First-principles data

compound	symmetry	system	functional	remark	result
SiO₂	No. 122	+3% uniaxial strain along [110], other dimensions held	BKS (force field)	doubtful	strain energy Es 9.848 meV atom⁻¹; σ (uniaxial, tension positive) 6.155 GPa
CsNaSeF₆	No. 149	+2% biaxial strain in the (0001) plane	DFT-LDA	-	strain energy Es 1.834 meV atom⁻¹; average in-plane stress (σxx + σyy)/2 (tensile > 0) 0.759 GPa
In₄Sb₃Bi	No. 215	+4.5% biaxial strain in the (001) plane	BEEF-vdW	-	strain energy Es 19.55 meV atom⁻¹; average in-plane stress (σxx + σyy)/2 (tensile > 0) 1.747 GPa
RaMgPH	No. 156	+1% biaxial strain in the (0001) plane	r2SCAN meta-GGA	-	strain energy Es 1.580 meV atom⁻¹; average in-plane stress (σxx + σyy)/2 (tensile > 0) 1.089 GPa
Ta₁₀MoW	No. 12	+0.75% biaxial strain in the (001) plane	EAM (force field)	-	strain energy Es 1.966 meV atom⁻¹; average in-plane stress (σxx + σyy)/2 (tensile > 0) 2.377 GPa
Ga3AlAs2Sb2	Pmm2	+1.6% biaxial strain in the (100) plane, other dimensions held	rev-vdW-DF2	-	strain energy Es 4.401 meV atom⁻¹; average in-plane stress (σxx + σyy)/2 (tensile > 0) 1.784 GPa
Ca2SF2	P-3m1	+3% shear strain between [0001] and [1-100]	PET-OMat-S (machine-learned potential)	-	strain energy Es 2.237 meV atom⁻¹; shear stress 1.335 GPa
Ga₂AsSb	No. 156	+1.2% uniaxial strain along [11-20]	r2SCAN meta-GGA	-	strain energy Es 1.000 meV atom⁻¹; σ (uniaxial, tension positive) 1.044 GPa
NaYRuH₆	No. 216	-2.4% biaxial strain in the (111) plane	vdW-DF-cx	-	strain energy Es 5.348 meV atom⁻¹; average in-plane stress (σxx + σyy)/2 (tensile > 0) -4.009 GPa
In₃GaAsPSb₂	No. 8	-1% biaxial strain in the (001) plane	PET-OMAD-S (machine-learned potential)	-	strain energy Es 1.437 meV atom⁻¹; average in-plane stress (σxx + σyy)/2 (tensile > 0) -0.812 GPa
β-PbO₂	-	+1.5% uniaxial strain along [100]	SOGGA	doubtful: the cells may differ in a second way, such as a distortion that only some of them made, so their differences needn't come from the stated change	strain energy Es 0.140 meV atom⁻¹; σ (uniaxial, tension positive) 0.625 GPa
GaAl₂N₃	No. 186	-1% biaxial strain in the (0001) plane	PET-OMat-S (machine-learned potential)	-	strain energy Es 3.096 meV atom⁻¹; average in-plane stress (σxx + σyy)/2 (tensile > 0) -4.590 GPa